## orthorhombic Li2Sn in No. 63
DFT-r2SCAN results
formation energy: -0.41 eV per atom

## Nd(SO4)Cl in P21/c
DFT-r2SCAN results
formation energy: -2.39 eV per atom

## monoclinic Ce(IO3)3 in No. 14
DFT-r2SCAN results
formation energy: -1.04 eV per atom
observed: Ce(IO3)3 (phase not stated): formation enthalpy -332 kcal/mol, or -1.11 eV/atom (298 K)

## triclinic C9H18CoN3OS2 in No. 2
r2SCAN+rVV10 results
formation energy: -0.13 eV per atom

## hexagonal Ca2Cu2SbAs in No. 187
DFT-r2SCAN results
formation energy: -0.84 eV per atom

## monoclinic Sr3IrSb3 in No. 12
r2SCAN+rVV10 results
formation energy: -0.92 eV per atom

## tetragonal NpMnCoP2 in No. 119
DFT-r2SCAN results
formation energy: -0.84 eV per atom

## tetragonal Ca2AgZn4Si3 in No. 115
DFT-r2SCAN results
formation energy: -0.31 eV per atom

## orthorhombic RaAl2S4 in No. 66
r2SCAN+rVV10 results
formation energy: -1.71 eV per atom

## tetragonal Sr4Ag2O in No. 139
DFT-r2SCAN results
formation energy: -0.94 eV per atom

## triclinic Zn2Fe(PO4)2 in No. 2
r2SCAN+U results
formation energy: -2.20 eV per atom

## orthorhombic BaBi5 in No. 71
r2SCAN+rVV10 results
formation energy: -0.35 eV per atom

## orthorhombic TlAtCl4 in No. 70
r2SCAN+rVV10 results
formation energy: -0.76 eV per atom

## monoclinic Rb2CdP2Se6 in No. 14
r2SCAN+rVV10 results
formation energy: -0.74 eV per atom

## orthorhombic Cs2CuVSe4 in No. 70
r2SCAN+rVV10 results
formation energy: -1.10 eV per atom

## monoclinic C2S2Cl4 in No. 14
r2SCAN+rVV10 results
formation energy: -0.02 eV per atom

## triclinic C12H14CoN4O6 in No. 2
r2SCAN+rVV10 results
formation energy: -0.41 eV per atom

## monoclinic Ca2PdSnO6 in No. 14
DFT-r2SCAN results
formation energy: -2.06 eV per atom

## monoclinic rhodium triiodide in No. 12
r2SCAN+rVV10 results
formation energy: -0.35 eV per atom
observed: formation enthalpy -40 kcal/mol, or -0.434 eV/atom (298 K)

## orthorhombic V3Ge5 in No. 52
DFT-r2SCAN results
formation energy: -0.12 eV per atom

## Sr2RhO5 in Pnma
DFT-r2SCAN results
formation energy: -1.94 eV per atom

## orthorhombic Sr4InAl3 in No. 25
DFT-r2SCAN results
formation energy: -0.29 eV per atom

## tetragonal Hf4Rh3Zn in No. 139
DFT-r2SCAN results
formation energy: -0.70 eV per atom

## monoclinic YHfPt2 in No. 11
DFT-r2SCAN results
formation energy: -1.22 eV per atom